Calculated properties

When IrAsTe (Pmn2_1) (ε_biax = +1% in the (100) plane) is calculated with optB86b-vdW, the elastic strain energy is 3.180 meV per atom and the average in-plane stress (σxx + σyy)/2 (tensile > 0) is 2.464 GPa.
When Sn3S2Se4 (P-3m1) (ε_biax = +3% in the (0001) plane) is calculated with rVV10 (remark: doubtful: it relaxed to a cell whose proportions differ from the given one's by over 8%), the elastic strain energy is 13.40 meV per atom and the average in-plane stress (σxx + σyy)/2 (tensile > 0) is 2.569 GPa.